Simulation summary

Calculations on KTlSnF6 in P3m1, No. 156 with DFT-PBE yield a G_VRH of 6.19 GPa, a polycrystalline Young's modulus (Hill) of 17.01 GPa, a c11 of 40.02 GPa, a c12 of 18.94 GPa and a c13 of 13.85 GPa. With DFT-PBE, we obtain for Ge3C in P63mc, No. 186 an atomic volume of 17.8 Å^3/atom. Calculations on Fe3AlO6 in R3 with PET-OMat-S (machine-learned potential) yield a lowest zone-centre optic mode frequency (negative when imaginary) of 180.5 cm-1. With DFT-PBE, we obtain for Sr2MnPtO6 in P4/mmm, No. 123 an atomic volume of 12.3 Å^3/atom. With WC, we obtain for V2MoRu in Fm-3m, No. 225 (1.5 GPa) a DOS within ~0.2 eV of E_F of 0.538 states/eV per atom. With revTPSS, we obtain for ordered NbAs0.25P0.75 in C2, No. 5 ((001)-plane biaxial strain: +1.6%) a DOS within ~0.2 eV of E_F of 0.141 states/eV per atom. With DFT-PBE, we obtain for ordered Zr0.5Ti0.5NbSi2 in Pmm2, No. 25 (10 GPa) an atomic volume of 15.2 Å^3/atom. Calculations on Cu2ClBr in R-3m with DFT-PBEsol yield a G_VRH of 12.33 GPa, a polycrystalline Young's modulus (Hill) of 34.84 GPa, a c11 of 84.46 GPa, a c12 of 58.77 GPa and a c13 of 61.00 GPa.